When the (110) surface of monoclinic calcium lanthanum silver telluride (CaLaAgTe$_{3}$) [P2$_{1}$/m] (film thickness 7.7 Å) is calculated with DFT-HSE06, the IP is 4.8 eV.
We ran HISS on the (10-10) surface of ScAl5N6 [P31m] (9.6 Å film) and found that its IP is 7.1 eV.
When the (001) surface of triclinic zinc vanadium oxide (ZnVO$_{3}$) [P$\bar{1}$] (film thickness 10.0 Å) is calculated with r2SCAN+rVV10, the IP is 5.3 eV.
We ran DFT-PBEsol on the (010) monoclinic ordered In$_{0.25}$Al$_{0.75}$P surface [Cm] (film thickness 7.9 Å) and found that its IP is 5.7 eV.
When a neutral vacancy on the Cl sublattice (VCl) in a sheet of CuC$_{4}$N$_{2}$H$_{4}$Cl$_{2}$ (cell size N$_{atoms}$ = 26) is calculated with HSE12 (remark: doubtful), the IP is 4.6 eV.
We ran DFT-HSE06 on the (11$\bar{2}$0) rhombohedral La$_{2}$AsBi surface [R$\bar{3}$m] (film thickness 8.9 Å) and found that its IP is 3.7 eV.
When the (001) surface of monoclinic Si (elemental silicon) [P2$_{1}$/m] (15.7 Å thick hydrogen-passivated film) is calculated with revTPSS, the IP is 4.3 eV.
We ran TPSS on the (001) surface of orthorhombic sodium lithium telluride (NaLiTe) [Pnma] (film thickness 8.3 Å) and found that its IP is 4.0 eV.
When the (100) orthorhombic ordered GaP$_{0.4}$Sb$_{0.6}$ surface [Imm2] (film thickness 8.3 Å) is calculated with HLE16, the IP is 6.1 eV.
When a two-dimensional crystal of hexagonal NiO$_{2}$ (nickel(IV) oxide) [P6$_{3}$mc] (2-layer) is calculated with rVV10, the IP is 8.1 eV.
When a two-dimensional crystal of monoclinic HfSSe [C2/m] (2-layer) is calculated with r2SCAN+D3(BJ), the IP is 6.1 eV.
When a neutral vacancy on the S sublattice (VS) in a sheet of ordered GaTe$_{0.5}$S$_{0.5}$ (cell size N$_{atoms}$ = 32) is calculated with N12, the IP is 5.0 eV.
When the (100) tetragonal Cd$_{2}$HgSSe$_{2}$ surface [I$\bar{4}$m2] (film thickness 8.5 Å) is calculated with PBEsol+D3, the IP is 5.7 eV.
When a two-dimensional crystal of rhombohedral Sb$_{2}$STe$_{2}$ [R$\bar{3}$m] (2-layer) is calculated with rVV10, the IP is 5.1 eV.
When the (11-20) surface of KBiSeTe [R3m] (10.9 Å film) is calculated with r2SCAN+D4, the IP is 4.5 eV.
We ran r2SCAN+SOC on the (010) monoclinic Ga$_{3}$NAsSb surface [Cm] (film thickness 3.8 Å) and found that its IP is 5.5 eV.
When a sheet of ZrSSe [Pmn21] (1 layer) is calculated with r2SCAN+D3(BJ)-ATM, the IP is 6.3 eV.
When the (001) monoclinic In$_{2}$HfCl$_{2}$Br$_{4}$ surface [C2/m] (film thickness 11.9 Å) is calculated with r2SCAN+SOC, the IP is 6.7 eV.
When the (010) surface of Zr2TiGeO8 [Imm2] (9.9 Å film) is calculated with HISS, the IP is 8.9 eV.
When a two-dimensional crystal of trigonal iron gallium sulfide (Fe$_{2}$Ga$_{2}$S$_{5}$) [P$\bar{3}$m1] (2-layer) is calculated with v2-sregTM (remark: not the ground state), the IP is 4.4 eV.
When a two-dimensional crystal of triclinic InClBr$_{2}$ [P1] (1L) is calculated with HSE06+D3, the IP is 8.3 eV.
When the (001) cubic RhSbS surface [P2$_{1}$3] (film thickness 6.0 Å) is calculated with DFT-PBEsol, the IP is 4.8 eV.
We ran DFT-PBEsol on the (010) monoclinic ruthenium tetraphosphide surface (film thickness 4.7 Å) and found that its IP is 5.3 eV.
When a two-dimensional crystal of trigonal HfSTe [P3m1] (1L) is calculated with HSE12s (remark: doubtful), the IP is 5.0 eV.
We ran DFT-r2SCAN on the (110) surface of cubic potassium sodium phosphide (KNa$_{2}$P) [Fm$\bar{3}$m] (film thickness 7.6 Å) and found that its IP is 3.1 eV.
We ran DFT (LDA) on the (100) tetragonal ordered HgSe$_{0.2}$Te$_{0.8}$ surface [I$\bar{4}$] (film thickness 15.3 Å) and found that its IP is 5.3 eV.
We ran DFT-PBEsol on the (11-20) surface of MgSnF6 [R-3] (13.3 Å film) and found that its IP is 9.5 eV.
When the (11$\bar{2}$0) trigonal PbVAsO$_{6}$ surface [P312] (film thickness 10.0 Å) is calculated with DFT-PBEsol, the IP is 7.0 eV.
When the (110) surface of AuAlS2 [P2/c] (9.4 Å film) is calculated with DFT-PBEsol, the IP is 5.8 eV.
When the (10-10) surface of InSbSe2 [R-3m] (7.2 Å film) is calculated with DFT (LDA), the IP is 4.9 eV.
We ran DFT-PBEsol on the (010) monoclinic InAl$_{2}$B$_{2}$As$_{5}$ surface [Cm] (film thickness 7.5 Å) and found that its IP is 5.3 eV.
When the (100) surface of Cs2NiBr5 [I4mm] (15.0 Å film) is calculated with DFT-HSE06, the IP is 6.8 eV.